Simulation summary

Q: What does optB88-vdW//rev-vdW-DF2 give for the reaction Ir(C2H4)2(Cp)* + O* → Ir(C2H4)2* + cyclo[CH(O)CHCHCHCH]* on Ir(211) (remark: the same calculation in rev-vdW-DF2 missed its lab check; an adsorbate's ring lies on the surface, and has nearly left its metal; the barrier may be far too high, as the path may not begin at the reactant's lowest pose; only an estimate, as no saddle converged)?
A: The activation energy relative to the separately adsorbed reactants is 2.29 eV.

Q: What does optB88-vdW//rev-vdW-DF2 give for *Zr(C₂H₅)Br₃ + *H → *ZrBr₃ + *C₂H₆ on ZrAl₃(110) (D0₂₃, Al-terminated) (remark: the same calculation in rev-vdW-DF2 missed its lab check)?
A: The activation energy relative to the separately adsorbed reactants is 0.80 eV.

Q: What does optB88-vdW//rev-vdW-DF2 give for the reaction Rh(hfac)(CO)2* + H* → Rh(CO)2* + Hhfac* on Rh(111) precovered with 7.6 H per nm² (1.57 nm² cell, Hhfac: hexafluoroacetylacetone (enol), hfac: hexafluoroacetylacetonate) (remark: the same calculation in rev-vdW-DF2 missed its lab check on clean surfaces' barriers; the barrier may be too low, as DFT didn't follow the whole path; DFT didn't follow the whole path)?
A: The activation energy relative to the separately adsorbed reactants is 1.03 eV.

Q: What does optB88-vdW//rev-vdW-DF2 give for the reaction RuCp2* + O* → Ru(cyclo[CCHCHCHCH])(Cp)* + OH* on Ru(0001) precovered with 10.1 O per nm² (1.59 nm² cell) (remark: the same calculation in rev-vdW-DF2 missed its lab check on clean surfaces' barriers; the barrier may be too high, as the path starts above the reactants' lowest state)?
A: The activation energy relative to the separately adsorbed reactants is 1.37 eV.

Task: estimate the optB88-vdW//rev-vdW-DF2 result for the reaction MoCp(CO)2(NO)* + H* → Mo(CO)2(NO)* + CpH* on Mo(321) precovered with 10.8 H per nm² (1.67 nm² cell) (remark: the same calculation in rev-vdW-DF2 missed its lab check on clean surfaces' barriers; an adsorbed state may be short-lived; the layer rearranges into a higher form than its reference, and a lower one may exist; only an estimate, as no saddle converged; further bonds break past the saddle).
Answer: activation energy relative to the separately adsorbed reactants 2.81 eV